Computed values

Task: estimate the DFT-r2SCAN result for MgCd₂TeO₆ (P2₁/c).
Answer: volume 11.5 Å³/atom

Q: What does PBEsol with the coupling to phonons give for CaBiTe₂ (P4/mmm)?
A: The Sommerfeld coefficient γ is 6.24 mJ/(mol K²).

Q: What does DFT-r2SCAN give for CsMg₄SnSb₂ (P4/mmm)?
A: The net moment is 0.00 μB/atom.

Q: What does r2SCAN+rVV10 give for ordered Cs₁.₅K₀.₅TeO₃ (P3̄m1)?
A: The density is 4.55 g/cm³, the energy above competing phases is -4 meV/atom and the cohesive energy is 3.79 eV/atom.